Computed values

We ran DFT-r2SCAN on Co4GeAs3 [Pm] and found that its plasma frequency ωp is 3.11 eV, its rms Fermi velocity ⟨v_F²⟩^(1/2) is 3.67 ×10⁵ m/s, its bulk resistivity × electron mean free path is 20.8 ×10⁻¹⁶ Ω m², its lowest plasma frequency ωp is 2.61 eV, its largest principal value of ωp is 3.84 eV and its best-axis ρλ is 14.9 ×10⁻¹⁶ Ω m².
We ran r2SCAN+rVV10 on monoclinic Bi2PdBa2 [C2/m] and found that its plasma frequency ωp is 1.92 eV, its rms Fermi velocity ⟨v_F²⟩^(1/2) is 3.07 ×10⁵ m/s, its bulk resistivity × electron mean free path is 48.7 ×10⁻¹⁶ Ω m², its lowest plasma frequency ωp is 1.54 eV, its largest principal value of ωp is 2.27 eV and its best-axis ρλ is 38.8 ×10⁻¹⁶ Ω m².
When monoclinic Pd8Mn2Hf [C2/m] is calculated with DFT-r2SCAN, the plasma frequency ωp is 2.84 eV, the rms Fermi velocity ⟨v_F²⟩^(1/2) is 3.27 ×10⁵ m/s, the bulk resistivity × electron mean free path is 23.8 ×10⁻¹⁶ Ω m², the lowest plasma frequency ωp is 2.45 eV, the largest principal value of ωp is 3.32 eV and the best-axis ρλ is 21.2 ×10⁻¹⁶ Ω m².
We ran DFT-r2SCAN on rhombohedral Mo3TaZr2 [R-3m] and found that its plasma frequency ωp is 4.53 eV, its rms Fermi velocity ⟨v_F²⟩^(1/2) is 4.91 ×10⁵ m/s, its bulk resistivity × electron mean free path is 13.0 ×10⁻¹⁶ Ω m², its lowest plasma frequency ωp is 4.00 eV, its largest principal value of ωp is 4.78 eV and its best-axis ρλ is 11.9 ×10⁻¹⁶ Ω m².
When trigonal InZnNi4Hf2 [P-3m1] is calculated with DFT-r2SCAN, the plasma frequency ωp is 4.58 eV, the rms Fermi velocity ⟨v_F²⟩^(1/2) is 4.15 ×10⁵ m/s, the bulk resistivity × electron mean free path is 10.4 ×10⁻¹⁶ Ω m², the lowest plasma frequency ωp is 4.25 eV, the largest principal value of ωp is 4.73 eV and the best-axis ρλ is 9.59 ×10⁻¹⁶ Ω m².
We ran DFT-r2SCAN on monoclinic PtU2Si2 [C2/m] and found that its plasma frequency ωp is 1.38 eV, its rms Fermi velocity ⟨v_F²⟩^(1/2) is 1.29 ×10⁵ m/s, its bulk resistivity × electron mean free path is 36.4 ×10⁻¹⁶ Ω m², its lowest plasma frequency ωp is 1.28 eV, its largest principal value of ωp is 1.50 eV and its best-axis ρλ is 31.7 ×10⁻¹⁶ Ω m².
We ran DFT-r2SCAN on hexagonal Pd2YB [P6_222] and found that its plasma frequency ωp is 1.60 eV, its rms Fermi velocity ⟨v_F²⟩^(1/2) is 2.63 ×10⁵ m/s, its bulk resistivity × electron mean free path is 57.6 ×10⁻¹⁶ Ω m², its lowest plasma frequency ωp is 1.26 eV, its largest principal value of ωp is 2.12 eV and its best-axis ρλ is 37.7 ×10⁻¹⁶ Ω m².
We ran r2SCAN+rVV10 on tetragonal AlZnAg2Se4 [I-4] and found that its plasma frequency ωp is 2.03 eV, its rms Fermi velocity ⟨v_F²⟩^(1/2) is 2.18 ×10⁵ m/s, its bulk resistivity × electron mean free path is 29.1 ×10⁻¹⁶ Ω m², its lowest plasma frequency ωp is 1.92 eV, its largest principal value of ωp is 2.08 eV and its best-axis ρλ is 26.4 ×10⁻¹⁶ Ω m².